First-principles data

low-density amorphous InGaZnO4 (5.53 g/cm³), Zn atom (bonded to 4 O; to 5 O without the defect; 3.37 Å from the defect) at an O vacancy holding two H (charge 0; as two H on metals; the missing O was bonded to 1 Ga and 2 Zn; nearest metals Zn at 1.7 Å, Ga at 2.2 Å, Zn at 2.6 Å, Zn at 3.3 Å and Ga at 3.7 Å) by DFT-r2SCAN (remark: not checked against measurements; a learned potential made the glass; includes a lasting rearrangement of the glass; with the core hole its sign may differ) => initial-state Zn 1s binding-energy shift (relative to its element's mean in the defect-free film) 0.02 eV, initial-state Zn 1s binding-energy shift (relative to the same atom without the defect) 0.02 eV